First-principles data

* pristine (110) surface of rutile SnO2, ordered monolayer of the thiol C11H24OS (R-SH → RS* + H*, R = 11-hydroxyundecyl, H* on a surface anion), molecular coverage 3.11 nm⁻², 2 per periodic cell: rev-vdW-DF2 (remark: sensitive to the slab's thickness) N_gauche in the tails 0 per cell, average number of molecule–surface bonds 1 per molecule, mean bonding distance between sulfur in the molecule and tin in the surface 2.51 Å